Relaxed structures from a DFT study of Ge on Hf's site near the interface of monoclinic HfO2(001) on amorphous SiO2

They can include metastable forms and reference structures, such as a clean host or a free molecule. Learned potentials proposed many of the starting structures, and made any amorphous part.

A periodic cell (GeHf99O356Si78), relaxed in HSE06:
534
Lattice="11.5873 11.5557 0 -11.3424 11.5557 0 0 0 26.6217" pbc="T T T"
O 0.496 4.009 0.032
O 0.969 6.561 0.021
O -0.981 1.788 0.097
O 7.933 8.826 0.108
O -3.525 8.859 0.135
O 3.402 11.195 0.08
O -8.01 11.321 0.08
O -0.848 13.369 0.106
O 0.648 15.616 0.054
O 2.997 20.187 0.082
O 1.295 18.279 0.2
O 2.958 8.172 0.342
O -5.191 15.742 0.269
O 6.264 15.684 0.304
O -1.832 5.285 0.537
Ge 3.88 6.585 0.494
O 0.721 9.193 0.508
O 2.909 13.768 0.532
O -8.563 13.856 0.481
O -1.713 16.844 0.52
O 0.707 20.852 0.507
O 5.531 7.043 0.576
O -3.88 11.825 0.6
O 7.563 11.774 0.649
Hf -5.769 11.409 0.657
Hf 5.669 11.387 0.705
O -6.009 7.023 0.76
Hf 3.672 18.331 0.942
Hf -1.433 8.99 0.976
Hf -1.354 20.563 0.962
Hf 0.772 2.225 1.207
Hf -3.723 4.49 1.242
Hf 0.909 13.76 1.227
Hf -3.589 16.055 1.232
Hf -6.625 14.791 1.331
Hf -2.221 12.345 1.411
Hf 9.23 12.342 1.41
Hf 4.842 14.736 1.391
O 3.652 5.141 1.513
Hf -9.06 10.099 1.542
Hf 0.134 5.564 1.575
Hf 2.396 10.026 1.638
Hf 0.25 17.134 1.579
Hf -4.644 8.001 1.686
Hf 6.811 7.997 1.686
O 1.317 11.844 1.804
O -10.156 11.863 1.759
O 8.422 14.241 1.808
O -3.044 14.253 1.802
O 3.729 16.45 1.753
O -5.622 9.748 1.875
O 5.829 9.712 1.901
O -0.827 7.341 2.004
O -0.725 18.902 1.994
O -5.902 13.05 2.321
O -1.359 10.695 2.404
O 10.121 10.687 2.391
O 5.605 13.017 2.373
O -3.613 17.726 2.449
O 0.916 3.768 2.528
O -3.737 6.172 2.459
O 1.029 15.322 2.539
O -8.184 8.368 2.561
O -0.651 1.748 2.73
O -2.838 8.663 2.719
O 8.596 8.667 2.71
O -0.532 13.303 2.736
O 3.223 8.503 2.776
O -7.618 10.993 2.772
O 3.876 11.006 2.773
O -5.063 15.593 2.794
O 6.42 15.583 2.825
O 1.793 17.828 2.815
O 1.572 6.265 2.894
O -7.803 14.53 3.127
O -1.17 5.101 3.225
O 3.663 14.413 3.231
O -1.019 16.674 3.223
O 1.146 9.736 3.276
O -3.222 12.123 3.274
O 8.269 12.122 3.294
O 1.374 21.305 3.268
O -5.584 7.601 3.494
O 5.853 7.572 3.459
Hf -11.132 11.563 3.64
Hf 2.559 4.689 3.72
Hf -1.967 6.965 3.71
Hf -6.64 9.377 3.738
Hf 0.323 11.565 3.663
Hf -4.203 13.866 3.667
Hf 7.259 13.854 3.689
Hf 2.74 16.178 3.692
Hf -1.851 18.526 3.704
Hf 4.811 9.354 3.775
Hf 4.09 12.618 4.04
Hf -7.389 12.682 3.971
Hf -0.623 3.361 4.149
Hf -2.806 10.306 4.096
Hf 8.661 10.306 4.103
Hf 1.891 19.493 4.125
Hf -5.153 5.703 4.171
Hf 1.769 7.943 4.167
Hf -0.486 14.913 4.155
Hf -5.051 17.249 4.166
O -4.818 10.042 4.447
O 2.053 12.345 4.423
O -9.412 12.405 4.366
O -2.615 3.039 4.514
O 4.298 5.404 4.469
O 6.663 10.031 4.473
O -2.495 14.605 4.496
O 4.438 16.958 4.473
O -0.263 7.568 4.588
O -0.121 19.126 4.555
O 10.545 10.569 5.039
O -5.505 12.897 4.996
O 5.982 12.88 5.043
O 1.299 3.683 5.087
O -3.253 5.941 5.118
O -0.94 10.571 5.06
O 1.424 15.204 5.101
O -3.136 17.497 5.102
O 3.665 8.246 5.247
O -7.824 8.269 5.151
O -0.305 1.481 5.334
O -7.1 10.751 5.33
O -0.196 13.038 5.342
O 2.069 6.097 5.442
O -2.528 8.403 5.378
O 4.371 10.734 5.361
O -4.745 15.348 5.366
O 6.722 15.345 5.386
O 2.186 17.645 5.409
O -2.388 19.947 5.367
O -7.759 13.663 5.839
O 1.355 8.998 5.933
O -3.2 11.323 5.913
O 8.283 11.305 5.929
O 3.713 13.614 5.91
O -0.851 15.951 5.949
O 1.483 20.536 5.91
O -0.972 4.388 5.958
O -5.513 6.603 6.047
O 5.956 6.599 6.043
Hf 1.595 1.757 6.269
Hf -2.989 4.066 6.347
Hf -0.625 8.634 6.348
Hf -5.195 10.976 6.277
Hf 6.284 10.966 6.298
Hf 1.713 13.298 6.289
Hf -2.866 15.624 6.334
Hf -0.49 20.185 6.335
Hf 3.932 6.379 6.394
Hf 4.049 17.923 6.371
Hf -8.359 9.671 6.73
Hf -1.45 11.985 6.711
Hf 10.027 11.988 6.709
Hf -6.035 14.324 6.698
Hf 5.438 14.316 6.721
Hf 0.759 5.082 6.799
Hf -3.771 7.361 6.789
Hf 3.107 9.66 6.776
Hf 0.893 16.628 6.784
Hf -3.645 18.913 6.786
O -9.329 11.468 7.018
O 4.373 4.545 7.147
O -4.758 9.139 7.095
O 6.713 9.128 7.11
O 2.137 11.457 7.056
O -2.379 13.805 7.125
O 9.09 13.801 7.134
O 4.486 16.099 7.14
O -0.03 18.42 7.228
O -0.151 6.873 7.251
O -5.146 12.622 7.635
O -0.465 21.843 7.636
O 1.641 3.365 7.699
O -0.596 10.292 7.654
O 6.327 12.612 7.662
O 1.77 14.919 7.713
O -2.898 5.666 7.771
O -7.469 7.97 7.757
O 3.997 7.957 7.812
O -2.773 17.219 7.759
O 0.101 1.298 7.944
O -6.686 10.531 7.919
O 4.787 10.521 7.942
O -2.116 8.202 8.039
O 0.22 12.853 7.952
O -4.329 15.191 7.981
O 7.142 15.188 7.994
O 2.569 17.481 8.033
O -1.989 19.756 8.029
O 2.446 5.919 8.052
O 2.002 9.307 8.525
O -2.53 11.646 8.513
O 8.951 11.645 8.518
O -7.089 13.983 8.505
O 4.404 13.997 8.543
O 2.131 20.872 8.495
O -0.316 4.717 8.621
O -0.189 16.27 8.612
O -4.805 7.044 8.677
O 6.665 7.038 8.678
Hf -5.8 8.817 8.931
Hf -10.38 11.123 8.864
Hf 1.082 11.123 8.882
Hf -3.437 13.439 8.892
Hf 8.031 13.434 8.902
Hf 3.323 4.213 8.971
Hf 5.669 8.81 8.952
Hf 3.443 15.772 8.971
Hf -1.237 6.524 9.077
Hf -1.113 18.074 9.061
Hf -6.645 12.162 9.271
Hf 4.823 12.159 9.29
Hf 0.154 2.9 9.37
Hf -4.366 5.215 9.435
Hf -2.089 9.844 9.36
Hf 9.378 9.84 9.355
Hf 0.28 14.457 9.373
Hf -4.246 16.766 9.43
Hf 2.611 19.121 9.443
Hf 2.492 7.556 9.473
O -4.076 9.54 9.728
O 7.395 9.54 9.734
O -8.639 11.82 9.654
O 2.827 11.819 9.672
O -1.831 2.445 9.87
O 0.526 7.102 9.939
O -1.709 14.002 9.861
O -6.249 16.447 9.864
O 5.217 16.458 9.86
O 0.649 18.667 9.913
O -0.211 10.14 10.21
O -4.762 12.408 10.24
O -0.086 21.7 10.192
O 2.015 3.189 10.296
O 6.709 12.404 10.255
O 2.143 14.742 10.306
O -2.506 5.383 10.399
O -7.042 7.746 10.382
O 4.432 7.742 10.412
O -2.382 16.936 10.387
O 0.465 1 10.542
O -6.33 10.237 10.503
O 5.14 10.232 10.522
O -4.008 14.852 10.522
O 7.457 14.854 10.531
O 2.838 5.606 10.644
O 0.586 12.554 10.556
O 2.954 17.164 10.63
O -1.772 7.917 10.74
O -1.647 19.47 10.729
O -7.03 13.196 11.046
O 2.112 8.831 11.124
O -2.498 10.958 11.136
O 8.972 10.954 11.137
O 4.44 13.178 11.072
O 2.231 20.392 11.098
O -0.092 15.432 11.249
O -0.215 3.875 11.253
O -4.751 6.128 11.521
Hf -9.022 12.773 11.514
Hf 2.444 12.766 11.531
O -4.624 17.675 11.515
Hf -2.25 3.631 11.587
Hf 4.713 5.924 11.633
Hf -4.405 10.459 11.599
Hf 7.065 10.459 11.607
Hf -2.128 15.185 11.578
Hf 4.831 17.486 11.622
Hf 0.116 8.248 11.725
Hf 0.239 19.803 11.707
Hf -0.71 11.531 11.84
Hf 10.759 11.535 11.827
Hf -5.217 13.759 11.784
Hf 6.252 13.758 11.795
Hf -7.614 9.47 11.888
Hf 3.857 9.464 11.911
Hf 1.55 4.597 12.031
Hf 1.678 16.149 12.028
O -8.443 11.146 12.328
O 3.019 11.139 12.349
Hf -3.052 7.037 12.395
O -3.94 8.764 12.38
O 7.527 8.759 12.38
Hf -2.928 18.587 12.384
O -6.331 15.416 12.493
O 5.131 15.414 12.488
O 1.467 6.867 12.585
O 1.586 18.429 12.569
O -0.46 9.835 12.72
O -0.322 21.392 12.7
O 2.54 2.893 12.836
O -1.711 13.206 12.794
O 9.759 13.206 12.793
O 2.664 14.448 12.848
O -4.145 12.232 12.87
O 7.327 12.229 12.878
O -7.461 7.71 12.989
O 4.01 7.7 13.007
O -3.731 14.629 13.03
O 7.737 14.626 13.04
O -2.119 4.942 13.094
O -6.013 10.509 13.079
O 5.457 10.508 13.09
O -1.993 16.497 13.08
O -0.976 7.063 13.182
O -10.652 12.207 13.15
O 0.802 12.197 13.17
O -0.856 18.622 13.175
O 3.289 5.38 13.28
O 3.41 16.947 13.265
Si -7.351 14.665 13.538
Si 4.12 14.665 13.543
Si 2.723 6.872 13.598
O -6.565 13.156 13.58
O 4.902 13.157 13.603
Si -3.101 13.264 13.637
Si 8.372 13.26 13.642
O 0.596 16.333 13.648
Si 2.84 18.439 13.583
O 0.469 4.77 13.654
Si -0.879 5.574 13.945
Si -0.757 17.131 13.934
Si -6.313 11.614 14.223
Si 5.155 11.61 14.237
O 1.6 9.811 14.277
O 1.726 21.376 14.265
O -3.37 6.937 14.378
O -3.257 18.476 14.365
Si -10.643 11.277 14.462
Si 0.82 11.268 14.483
O 2.317 7.395 15.076
O -0.674 10.997 15.103
O 10.782 11.008 15.052
O -7.552 11.072 15.062
O 3.925 11.053 15.08
O -7.463 15.037 15.06
O 4.024 15.079 15.056
O 2.432 18.962 15.06
O -3.152 13.239 15.26
O 8.324 13.234 15.264
O -5.214 11.812 15.378
O 6.262 11.805 15.384
O -1.046 5.366 15.547
Si 1.622 8.786 15.544
O -0.935 16.915 15.534
Si 1.746 20.355 15.534
O -2.495 9.1 15.62
O 8.976 9.09 15.575
O -9.842 11.955 15.72
O 1.637 11.953 15.726
Si -3.221 7.643 15.8
Si -3.103 19.198 15.777
O 0.079 8.614 15.964
O 0.204 20.2 15.967
Si -0.981 21.321 16.015
Si -1.092 9.745 16.055
Si -4.455 12.941 16.23
Si 7.019 12.938 16.231
Si -8.567 11.13 16.297
Si 2.902 11.118 16.309
O -4.683 7.809 16.444
O 6.779 7.837 16.416
O -5.344 14.295 16.441
O 6.127 14.289 16.436
Si -6.742 15.133 16.487
Si 4.736 15.134 16.49
O 4.748 5.161 16.748
O -8.994 9.598 16.672
O 2.462 9.589 16.684
O 4.911 16.706 16.789
O -2.416 6.864 17.001
O -2.304 18.419 16.985
Si -1.19 5.822 17.089
Si -1.077 17.376 17.074
O 10.25 10.329 17.506
O -7.801 14.529 17.534
O 3.66 14.513 17.51
O 0.175 6.535 17.584
O -1.164 10.26 17.568
O -7.932 11.884 17.562
O 3.536 11.868 17.576
O 0.289 18.091 17.56
O -6.877 7.7 17.677
O 4.59 7.702 17.667
O -4.129 12.321 17.686
O 7.341 12.326 17.689
Si -5.363 8.294 17.806
Si 6.102 8.303 17.786
Si 4.21 6.142 17.924
O -5.101 9.876 17.871
O 6.346 9.887 17.874
Si 4.337 17.695 17.94
O 2.758 17.538 18.123
O -1.429 4.661 18.238
O 2.639 5.998 18.169
O -1.308 16.215 18.226
Si -8.254 13.246 18.382
Si 3.216 13.241 18.381
O 1.518 1.715 18.716
Si -4.406 11.07 18.709
Si 7.053 11.077 18.709
O 1.647 13.263 18.726
Si 1.21 6.363 18.803
Si 1.336 17.911 18.767
Si -1.368 10.572 19.124
Si 10.082 10.588 19.075
O 5.023 5.626 19.22
O -4.804 7.679 19.213
O 6.684 7.675 19.177
O 5.106 17.203 19.27
O -2.971 10.697 19.38
O 8.487 10.694 19.373
O -0.575 11.927 19.472
O 10.882 11.931 19.455
O 1.46 19.268 19.613
Si -0.745 4.372 19.712
O 1.319 7.719 19.654
O -7.345 13.267 19.7
O 4.131 13.285 19.692
Si -0.61 15.925 19.695
O 0.794 16.73 19.725
O 0.658 5.181 19.756
Si 0.403 1.465 19.867
O -5.504 11.361 19.855
O 5.969 11.379 19.863
Si 0.535 13.018 19.879
O -0.579 20.94 19.92
O -0.427 2.829 20.023
Si 6.172 6.405 20.03
O -0.699 9.4 20.032
O -0.298 14.384 20.019
Si -5.322 6.417 20.078
O -3.936 16.981 20.314
O -4.086 5.436 20.355
O -9.63 10.113 20.452
O 1.852 10.117 20.491
Si 0.864 20.463 20.489
Si 0.76 8.911 20.56
Si -6.503 12.313 20.682
Si 4.975 12.341 20.683
O -1.526 16.419 20.939
O -1.673 4.85 20.951
O -10.136 12.543 21.212
O 1.336 12.547 21.23
O 5.469 6.795 21.448
O -6.01 6.806 21.501
O -5.471 13.225 21.513
O 5.998 13.263 21.508
Si -3.137 4.999 21.586
Si -9.251 11.218 21.587
Si 2.24 11.235 21.611
O -7.645 11.523 21.554
O 3.84 11.55 21.559
Si -2.998 16.548 21.553
O -6.061 15.716 21.94
O 5.353 15.731 22.001
O 0.688 20.014 22.039
O 0.66 8.453 22.118
O -3.554 15.115 22.14
O 7.877 15.138 22.19
Si -5.054 14.52 22.354
Si 6.377 14.539 22.395
Si 5.039 5.656 22.51
Si 5.151 17.233 22.579
O -3.177 6.175 22.723
O -3.073 17.721 22.691
O 3.512 5.697 22.975
O -9.742 10.585 23.018
O 1.798 10.605 23.058
O 3.656 17.343 23.112
Si 0.87 20.867 23.398
Si 0.878 9.306 23.478
O -5.385 17.388 23.83
O -5.478 5.816 23.873
O -5.275 14.02 23.888
O 6.154 13.993 23.912
O -0.573 21.338 23.925
Si -4.085 6.582 24.021
O -0.564 9.753 24.027
Si -3.979 18.142 23.986
O 1.655 4.63 24.323
O -4.358 8.145 24.284
O 7.088 8.146 24.261
O -1.181 12.198 24.33
O 10.247 12.218 24.317
O -0.269 2.951 24.402
Si 3.173 5.083 24.434
O -0.106 14.501 24.422
O 1.808 16.221 24.359
O -3.103 10.337 24.494
O 8.269 10.377 24.483
O -7.803 12.949 24.572
O 3.645 12.906 24.613
Si 3.325 16.689 24.564
O 1.452 19.948 24.592
O -0.815 5.455 24.741
O 1.542 8.425 24.666
Si -1.583 10.701 24.818
Si 9.798 10.729 24.783
O -0.656 17.015 24.755
Si 4.902 13.932 24.91
Si -6.534 13.954 24.872
O -7.23 15.406 24.897
O 4.218 15.383 24.937
Si 0.282 4.327 25.058
Si 0.439 15.882 25.067
Si -0.387 1.58 25.197
Si -0.246 13.129 25.213
O -3.346 5.997 25.343
Si -4.159 9.401 25.302
Si 7.261 9.395 25.299
O -3.215 17.559 25.296
O 3.445 6.237 25.485
O -5.481 10.223 25.686
O 5.936 10.184 25.73
O -10.216 12.616 25.652
O 1.243 12.587 25.691
O 3.572 17.73 25.716
Si -1.794 6.195 25.788
Si -1.673 17.749 25.765
O -1.389 7.72 25.997
Si -8.586 12.639 25.963
Si 2.874 12.557 26.001
O -1.214 19.254 25.997
Si 1.46 8.023 26.234
Si 1.498 19.76 26.189
O -1.425 10.726 26.436
O 9.963 10.729 26.398
O 5.318 13.342 26.383
O -6.126 13.401 26.354
